## TaNb2Sb (P42/mmc)
DFT (r2SCAN) results
absolute value of the nuclear quadrupole coupling constant of niobium: 9.12 MHz
frequency of the uppermost Nb NQR line: 1.50 MHz
electric field gradient Vzz at Sb: -1.75 ×10²¹ V/m²
antimony electric field gradient (EFG) asymmetry parameter: 0.74
absolute value of the nuclear quadrupole coupling constant of antimony: 23.0 MHz
frequency of the uppermost Sb NQR line: 6.35 MHz